DFT results

## orthorhombic Rb2PbTe2 in Ibam, no. 72, neutral Pb vacancy (VPb), supercell size: 30 atoms
SCAN+rVV10 results
calculated largest energy gap near the Fermi level: 1.334 eV
calculated occupied-unoccupied gap: 0.209 eV

## SO3 in P21/c
HSE06+D3(BJ) results
calculated largest energy gap near the Fermi level: 7.438 eV
calculated occupied-unoccupied gap: 7.438 eV

## monoclinic InGa5P6 in Pm, no. 6, neutral Ga vacancy (VGa) (site 2 of 5), supercell size: 24 atoms
PBE0 results
remark: doubtful: the moment doesn't fit the electron count, so bands are partly filled on this k-mesh
calculated largest energy gap near the Fermi level: 1.515 eV
calculated occupied-unoccupied gap: 0.000 eV
total spin magnetic moment of the cell: 0.501 μ_B
maximum site-projected spin moment: 0.103 μ_B

## w-BN, substitutional Se impurity at the B site (SeB), substitution level 1/24
r2SCAN-L results
calculated largest energy gap near the Fermi level: 1.586 eV
calculated occupied-unoccupied gap: 0.000 eV
observed: undoped BN (hexagonal, P63/mmc): band gap = 5.9 eV (direct)

## Sr4N2HBr in R-3m, O substituting for N, 1 in 8
DFT (PBEsol) results
calculated largest energy gap near the Fermi level: 1.670 eV
calculated occupied-unoccupied gap: 0.000 eV

## rhombohedral CrMoF6 in R-3, no. 148, substitutional Bi impurity at the Mo site (BiMo), substitution level 1/4
HISS results
calculated largest energy gap near the Fermi level: 4.215 eV
calculated occupied-unoccupied gap: 4.215 eV
total spin magnetic moment of the cell: 21 μ_B
maximum site-projected spin moment: 2.600 μ_B

## trigonal MgCd3Se2Te2 in P3m1, no. 156, neutral Te interstitial (Te_i), supercell size: 48 atoms
HSE06 hybrid DFT results
calculated largest energy gap near the Fermi level: 1.279 eV
calculated occupied-unoccupied gap: 1.279 eV

## monoclinic BaCF in C2/m, no. 12, substitutional N impurity at the C site (NC), substitution level 1/8
r2SCAN+D4 results
calculated largest energy gap near the Fermi level: 2.927 eV
calculated occupied-unoccupied gap: 0.000 eV

## Cd2SSe in R3m
HSE06 hybrid DFT results
calculated largest energy gap near the Fermi level: 1.550 eV
calculated occupied-unoccupied gap: 1.550 eV

## monoclinic SrZrGeO5 in C2/c, no. 15, substitutional Ta impurity at the Zr site (TaZr), substitution level 1/4
HSE06 hybrid DFT results
calculated largest energy gap near the Fermi level: 5.191 eV
calculated occupied-unoccupied gap: 0.000 eV

## rhombohedral Sc7NiI12 in R-3, no. 148, neutral I on the Sc site (ISc) (6-fold site), supercell size: 40 atoms
HSE06 hybrid DFT results
calculated largest energy gap near the Fermi level: 0.810 eV
calculated occupied-unoccupied gap: 0.810 eV
total spin magnetic moment of the cell: 2 μ_B
maximum site-projected spin moment: 0.154 μ_B

## Ba2Cu2HfS5 in C2/m, neutral S vacancy (next to 1 Cu), 30-atom cell
HSE06 hybrid DFT results
calculated largest energy gap near the Fermi level: 0.841 eV
calculated occupied-unoccupied gap: 0.841 eV